TaTiSr2O6 (P4/mmm) by PBEsol -> volume 12 Å³/atom
Lu2Zn17 (R-3m), +1.6% biaxial strain in the (0001) plane by PET-OMAD-S (machine-learned potential) -> energy relative to the unstrained cell 4.037 meV/atom, mean in-plane stress, positive in tension 2.626 GPa